Simulation summary

| formula | case | functional | remark | result |
|---|---|---|---|---|
| amorphous Ga-Zn-O with Ga:Zn = 2:1 | Ga atom (bonded to 4 O; 3.26 Å from the defect) at an O vacancy holding two H (charge +2; as one H on metal and a hydroxyl; the missing O was bonded to 2 Ga and 1 Zn; nearest metals Ga at 1.8 Å, Ga at 1.9 Å, Zn at 3.2 Å, Ga at 3.4 Å and Ga at 3.5 Å) | HSE06 on r2SCAN geometries | such values missed their lab check; a learned potential made the glass | quadrupole coupling C_Q of ⁷¹Ga -13.3 MHz |
| amorphous oxide with a metal composition of In:Ga:Zn = 1:3:6 | Ga atom (bonded to 4 O; 3.54 Å from the defect) at an O vacancy with one H 2.5 Å away (charge -1; as H on metal; the missing O was bonded to 1 Ga and 2 Zn; the metals nearest to the vacant site are Zn at 1.3 Å, Ga at 1.7 Å, Ga at 2.8 Å, Zn at 2.9 Å and Zn at 3.4 Å) | LAK on r2SCAN geometries | such values missed their lab check; a learned potential made the glass; metals trap two of the electrons, and in HSE06 such forms are almost never as stable as charge +1 | quadrupole coupling C_Q of ⁷¹Ga 12.3 MHz |
| amorphous form of Ga₂O₃ | Ga atom (bonded to 5 O; 3.37 Å from the defect) at an O vacancy (charge +2; the missing O was bonded to 2 Ga; nearest metals Ga at 2.5 Å, Ga at 2.9 Å, Ga at 3.2 Å, Ga at 3.4 Å and Ga at 3.6 Å) | r2SCAN | such values missed their lab check; a learned potential made the glass; includes a lasting rearrangement of the glass | quadrupole coupling C_Q of ⁷¹Ga -20.7 MHz; field-gradient asymmetry η 0.30 |
| amorphous In-Ga-O with In:Ga = 1:5 | Ga atom (bonded to 5 O; 3.92 Å from the defect) at interstitial H (charge +1; as a hydroxyl; nearest metals Ga at 2.3 Å, Ga at 2.5 Å, Ga at 2.5 Å, Ga at 2.7 Å and Ga at 3.2 Å) | HSE06 on r2SCAN geometries | such values missed their lab check; a learned potential made the glass; the sign means little, as η is near 1 | quadrupole coupling C_Q of ⁷¹Ga -8.0 MHz |